Calculated properties

orthorhombic BeGa₂O₄ (space group Pnma, No. 62) by r2SCAN → r²SCAN fraction of the positive part of CTE(300 K) compensated by modes with γ_i < 0 0.00 %, direction-averaged CLTE at room temperature (full QHA with r2SCAN) 6.9 10⁻⁶/K
monoclinic YRhB₂O₆ (space group C2/c, No. 15) by r2SCAN → r²SCAN fraction of the positive part of CTE(300 K) compensated by modes with γ_i < 0 0.00 %, direction-averaged CLTE at room temperature (full QHA with r2SCAN) 6.1 10⁻⁶/K
orthorhombic ScAsO₄ (space group Cmmm, No. 65) by r2SCAN → r²SCAN fraction of the positive part of CTE(300 K) compensated by modes with γ_i < 0 2 %, direction-averaged CLTE at room temperature (full QHA with r2SCAN) 6.3 10⁻⁶/K
rhombohedral Cu₃Mg₂SbO₆ (space group R3̄c, No. 167) by r2SCAN → r²SCAN fraction of the positive part of CTE(300 K) compensated by modes with γ_i < 0 0.00 %, direction-averaged CLTE at room temperature (full QHA with r2SCAN) 7.1 10⁻⁶/K
orthorhombic Mg₃HfNi₈Ga₄ (space group Pmmm, No. 47) by r2SCAN → r²SCAN fraction of the positive part of CTE(300 K) compensated by modes with γ_i < 0 0.00 %, direction-averaged CLTE at room temperature (full QHA with r2SCAN) 16.2 10⁻⁶/K
monoclinic Lu₂Si₂O₇ (space group C2/m, No. 12) by r2SCAN → r²SCAN fraction of the positive part of CTE(300 K) compensated by modes with γ_i < 0 33 %, minimum principal CTE α_min at room temperature (r2SCAN) 0.2 10⁻⁶/K, maximum directional CTE α_max (r2SCAN, 300 K) 3.0 10⁻⁶/K
cubic La₄Ir₆O₁₉ (space group I23, No. 197) by r2SCAN → r²SCAN fraction of the positive part of CTE(300 K) compensated by modes with γ_i < 0 0.00 %, direction-averaged CLTE at room temperature (full QHA with r2SCAN) 8.2 10⁻⁶/K, estimated high-temperature product of volumetric thermal expansion coefficient and isothermal bulk modulus (r2SCAN) 3.97 MPa/K
MgCo2O4 (space group Pnma) by r2SCAN → r²SCAN fraction of the positive part of CTE(300 K) compensated by modes with γ_i < 0 0.00 %, direction-averaged CLTE at room temperature (full QHA with r2SCAN) 7.3 10⁻⁶/K
skutterudite EuFe₄P₁₂ by r2SCAN → r²SCAN fraction of the positive part of CTE(300 K) compensated by modes with γ_i < 0 0.00 %, direction-averaged CLTE at room temperature (full QHA with r2SCAN) 7.6 10⁻⁶/K
orthorhombic BaMg₂Si₂O₇ (space group Cmcm, No. 63) by r2SCAN → r²SCAN fraction of the positive part of CTE(300 K) compensated by modes with γ_i < 0 108 %, minimum principal CTE α_min at room temperature (r2SCAN) -30.4 10⁻⁶/K, maximum directional CTE α_max (r2SCAN, 300 K) 23.2 10⁻⁶/K, spread in linear thermal expansivity among the three axes at room temperature calculated with r2SCAN 53.5 10⁻⁶/K, thermal expansion coefficient along the axis of lowest expansion at room temperature calculated with r2SCAN -30.4 10⁻⁶/K
orthorhombic BaCaLa₂O₂F₆ (space group Pmma, No. 51) by r2SCAN → r²SCAN fraction of the positive part of CTE(300 K) compensated by modes with γ_i < 0 0.00 %, direction-averaged CLTE at room temperature (full QHA with r2SCAN) 19.2 10⁻⁶/K, absolute deviation of the average CLTE at room temperature from 17 × 10⁻⁶/K, calculated with r²SCAN 0.2 10⁻⁶/K
orthorhombic NaC₄ (space group Immm, No. 71) by r2SCAN+rVV10 → r²SCAN fraction of the positive part of CTE(300 K) compensated by modes with γ_i < 0 2 %, Young's modulus times the square of the dispersion-corrected r2SCAN mean linear thermal expansion coefficient at room temperature 134.9 J/(m³ K²)
hexagonal GaTi₃N₂ (space group P6₃/mmc, No. 194) by r2SCAN → r²SCAN fraction of the positive part of CTE(300 K) compensated by modes with γ_i < 0 0.00 %, direction-averaged CLTE at room temperature (full QHA with r2SCAN) 8.3 10⁻⁶/K
monoclinic LaTaO₄ (space group C2/c, No. 15) by r2SCAN → r²SCAN fraction of the positive part of CTE(300 K) compensated by modes with γ_i < 0 0.00 %, minimum principal CTE α_min at room temperature (r2SCAN) -9.5 10⁻⁶/K, maximum directional CTE α_max (r2SCAN, 300 K) 25.3 10⁻⁶/K, thermal expansion coefficient along the axis of lowest expansion at room temperature calculated with r2SCAN -9.5 10⁻⁶/K
La₂Hf₂O₇ pyrochlore by r2SCAN → r²SCAN fraction of the positive part of CTE(300 K) compensated by modes with γ_i < 0 0.00 %, direction-averaged CLTE at room temperature (full QHA with r2SCAN) 9.6 10⁻⁶/K; vs lab value: linear thermal expansion coefficient = 8.76 10⁻⁶/K
orthorhombic Hf₈Ti₃Ta₅Al₁₂ (space group Cmm2, No. 35) by r2SCAN → r²SCAN fraction of the positive part of CTE(300 K) compensated by modes with γ_i < 0 0.00 %, direction-averaged CLTE at room temperature (full QHA with r2SCAN) 7.6 10⁻⁶/K